Within DFT (r2SCAN), an In atom (with a share of the trapped electrons; neighbours O at 2.22, 2.23 and 2.26 Å; H at 1.82 Å; nearest metal In at 2.84 Å; 1.82 Å from the defect) at an O vacancy holding one H (charge -1; as H on metal; the missing O was bonded to 4 In; nearest metals In at 1.9 Å, In at 2.0 Å, In at 2.5 Å, In at 2.7 Å and Ga at 3.6 Å) in a-InGaZnO4 at a low density of 5.53 g/cm³ (remark: such values missed their lab check, which had only other elements; a learned potential made the glass; metals trap two of the electrons, and in HSE06 such forms are almost never as stable as charge +1; includes a lasting rearrangement of the glass) is found to have a quadrupole coupling C_Q of ¹¹⁵In of -336 MHz and a field-gradient asymmetry η of 0.34.